Calculated properties

low-density non-crystalline InGaZnO$_4$ (mass density 4.75 g/cm³), Ga atom (bonded to 4 O; 3.48 Å from the defect) at an O vacancy holding one H (charge -1; as H on metal; the missing O was bonded to 1 In, 1 Ga and 2 Zn; nearest metals Zn at 1.7 Å, Ga at 2.0 Å, Zn at 2.3 Å, In at 2.5 Å and Zn at 3.2 Å); HSE06 on r2SCAN geometries (remark: such values missed their lab check; a learned potential made the glass; it may ionize in a larger cell; metals trap two of the electrons, and in HSE06 such forms are almost never as stable as charge +1); quadrupole coupling C_Q of ⁷¹Ga: 26.8 MHz